{"compound": "C40 tantalum digermanide", "system": "(11-21)-oriented surface, TaGe2-terminated, with TaGe2 and TaGe2 beneath", "method": "DFT-r2SCAN", "surface energy per unit area [J m-2]": 1.47}
{"compound": "CrPSe3S", "space_group": "C2/m", "system": "(111) surface, ending in Se over CrS", "method": "r2SCAN+rVV10", "surface energy per unit area [J m-2]": 0.32}
{"compound": "pentahydroborite (CaB2O(OH)6·2H2O)", "system": "(0 1 1)-oriented surface, H-terminated, with H beneath", "method": "r2SCAN+rVV10", "surface energy per unit area [J m-2]": 0.39}
{"compound": "HfNb3O6", "space_group": "R-3", "system": "(21-34)-oriented surface, HfNb3O6-terminated, with HfNb3O6 beneath", "method": "DFT-r2SCAN", "surface energy per unit area [J m-2]": 1.53}
{"compound": "AgOCN (silver cyanate)", "space_group": "P21/m", "system": "(1 0 0)-oriented surface, O-terminated, with C beneath", "method": "r2SCAN+rVV10", "surface energy per unit area [J m-2]": 0.25}
{"compound": "cubic Laves phase CaPt2", "system": "(1 0 0)-oriented surface, terminated by a half layer of Pt, with Ca beneath", "method": "DFT-r2SCAN", "surface energy per unit area [J m-2]": 1.43}
{"compound": "Ba3BrGaS4", "space_group": "Pnma", "system": "(0 1 1)-oriented surface, Br-terminated, with Ba beneath", "method": "r2SCAN+rVV10", "surface energy per unit area [J m-2]": 0.50}
{"compound": "RhB (rhodium monoboride)", "space_group": "P63/mmc", "system": "(10-12)-oriented surface, Rh-terminated, with 2 B beneath", "method": "DFT-r2SCAN", "surface energy per unit area [J m-2]": 1.97}
{"compound": "beta1-AlCu3", "system": "(1 1 1)-oriented surface, terminated by a half layer of Cu, with Cu and Al beneath", "method": "DFT-r2SCAN", "surface energy per unit area [J m-2]": 1.84}
{"compound": "Ir3La2Sb4", "space_group": "Pnma", "system": "(0 0 1)-oriented surface, terminated by Sb (out of IrSb), with a half layer of La, Ir (out of IrSb), Sb, La, IrSb2, Ir, Ir, IrSb2, La, Sb, IrSb, 2 La, IrSb and Sb beneath", "method": "DFT-r2SCAN", "surface energy per unit area [J m-2]": 1.14}
{"compound": "pyrochlore yttrium dititanate", "system": "(1 0 0)-oriented surface, terminated by a half layer of Y2Ti2, with O beneath", "method": "DFT-r2SCAN", "surface energy per unit area [J m-2]": 1.83}
{"compound": "eta-Fe5Si3", "system": "(10-11)-oriented surface, Fe-terminated, with FeSi beneath", "method": "DFT-r2SCAN", "surface energy per unit area [J m-2]": 1.98}
{"compound": "ZrTa2N", "space_group": "P4/nmm", "system": "(001) surface, ending in ZrN over Ta", "method": "DFT-r2SCAN", "surface energy per unit area [J m-2]": 1.90}
{"compound": "Fe3Pt", "space_group": "Fm-3m", "system": "(1 0 0)-oriented surface, terminated by a half layer of Fe, with FePt beneath", "method": "DFT-r2SCAN", "surface energy per unit area [J m-2]": 2.55}
{"compound": "Ba9Sn3N2", "space_group": "P-3m1", "system": "(0001) surface, ending in Sn over 3 Ba", "method": "DFT-r2SCAN", "surface energy per unit area [J m-2]": 0.37}
{"compound": "CoTiO3 (cobalt(II) titanate)", "space_group": "R-3", "system": "(10-14)-oriented surface, O-terminated, with 2 O beneath", "method": "r2SCAN+U", "surface energy per unit area [J m-2]": 1.01}
{"compound": "F6TiV", "space_group": "Fm-3m", "system": "(1 1 0)-oriented surface, terminated by 2 F, with TiVF2 beneath", "method": "r2SCAN+U", "surface energy per unit area [J m-2]": 0.81}
{"compound": "Fe2Se2Tl", "space_group": "Cmcm", "system": "(0 2 1)-oriented surface, terminated by a half layer of Fe, with Se beneath", "method": "DFT-r2SCAN", "surface energy per unit area [J m-2]": 0.53}
{"compound": "FeMnSi2", "space_group": "P21", "system": "(1 0 0)-oriented surface, Mn-terminated, with Si beneath", "method": "DFT-r2SCAN", "surface energy per unit area [J m-2]": 1.80}
{"compound": "CuLa3N3", "space_group": "P4/mmm", "system": "(1 0 0)-oriented surface, terminated by a half layer of La2N, with LaCuN2 beneath", "method": "DFT-r2SCAN", "surface energy per unit area [J m-2]": 1.09}
{"compound": "pyrochlore Bi2Sn2O7", "space_group": "Fd-3m", "system": "(100) surface, ending in half a plane of Bi2Sn2 over O", "method": "DFT-r2SCAN", "surface energy per unit area [J m-2]": 1.49}
{"compound": "Sc6C2NS3", "space_group": "C2/m", "system": "(001) surface, ending in half a plane of S over 3 Sc", "method": "DFT-r2SCAN", "surface energy per unit area [J m-2]": 1.57}
{"compound": "Heusler Au2InZr", "space_group": "Fm-3m", "system": "(1 0 0)-oriented surface, terminated by a half layer of Au, with ZrIn beneath", "method": "DFT-r2SCAN", "surface energy per unit area [J m-2]": 1.28}
{"compound": "B2BaRh2", "space_group": "I4/mmm", "system": "(1 0 3)-oriented surface, Rh-terminated, with B beneath", "method": "DFT-r2SCAN", "surface energy per unit area [J m-2]": 1.35}
{"compound": "B2CoMo2", "space_group": "Immm", "system": "(0 1 1)-oriented surface, terminated by a half layer of Co, with MoB beneath", "method": "DFT-r2SCAN", "surface energy per unit area [J m-2]": 3.77}
{"compound": "perovskite calcium metaplumbate", "system": "(0 0 1)-oriented surface, terminated by 2 O, with O beneath", "method": "DFT-r2SCAN", "surface energy per unit area [J m-2]": 1.14}
{"compound": "Sr13Rh2", "space_group": "P-1", "system": "(10-3) surface, ending in Sr over Sr11Rh2", "method": "DFT-r2SCAN", "surface energy per unit area [J m-2]": 0.40}
{"compound": "LaInO3 (lanthanum indate)", "space_group": "P63/mmc", "system": "(11-20)-oriented surface, LaInO3-terminated, with LaInO3 beneath", "method": "DFT-r2SCAN", "surface energy per unit area [J m-2]": 0.99}
{"compound": "BKN2Na2", "space_group": "I4/mmm", "system": "(1 1 0)-oriented surface, terminated by a half layer of Na, with KBN2 beneath", "method": "DFT-r2SCAN", "surface energy per unit area [J m-2]": 0.71}
{"compound": "ordered Hg0.25Zn0.75Se", "space_group": "Pmn21", "system": "(1 1 0)-oriented surface, Se-terminated, with Zn and Se beneath", "method": "r2SCAN+rVV10", "surface energy per unit area [J m-2]": 0.48}
{"compound": "In6Bi", "space_group": "R-3", "system": "(10-11) surface, ending in In over In and In", "method": "DFT-r2SCAN", "surface energy per unit area [J m-2]": 0.37}
{"compound": "Li3As", "space_group": "P63/mmc", "system": "(0001) surface, ending in Li over LiAs", "method": "DFT-r2SCAN", "surface energy per unit area [J m-2]": 0.48}